First-principles data

free-standing ZrO2 slab (parent phase: polar orthorhombic Pca21, orientation: (001), cation layers: 7), polar axis c, bare, faces named by its polarization as cut / LDA on r2SCAN+rVV10 geometries (remark: not checked against measurements; the film left that phase as it relaxed, and what it became depends on the search) / vacuum level of the positively polarized surface relative to the negatively polarized surface: 0.02 eV